Computed values

## ZnMg₃N in Pm3̄m
PET-OMat-S (machine-learned potential) results
Voigt–Reuss–Hill shear modulus: 49.55 GPa
aggregate Young's modulus Y (VRH): 121.5 GPa
stiffness matrix element C11: 127.2 GPa
stiffness matrix element C12: 47.39 GPa
stiffness matrix element C44: 57.28 GPa

## Li₂CuF₃ in I4/mmm
PET-MAD-S 1.6 (machine-learned potential) results
remark: doubtful: it relaxed to a cell whose proportions differ from the given one's by over 8%
Voigt–Reuss–Hill shear modulus: 16.17 GPa
aggregate Young's modulus Y (VRH): 45.42 GPa
stiffness matrix element C11: 108.8 GPa
stiffness matrix element C12: 72.29 GPa
stiffness matrix element C13: 69.00 GPa
stiffness matrix element C33: 85.38 GPa

## LuGa2AlO6 in R3
MACE-MPA-0+D3(BJ) (machine-learned potential) results
Voigt–Reuss–Hill shear modulus: 82.62 GPa
aggregate Young's modulus Y (VRH): 215.9 GPa
stiffness matrix element C11: 342.4 GPa
stiffness matrix element C12: 170.6 GPa
stiffness matrix element C13: 108.7 GPa
stiffness matrix element C33: 253.7 GPa

## NiCo₂RuSi₈ in P2/m
SevenNet-l3i5 (machine-learned potential) results
Voigt–Reuss–Hill shear modulus: 21.40 GPa
aggregate Young's modulus Y (VRH): 61.49 GPa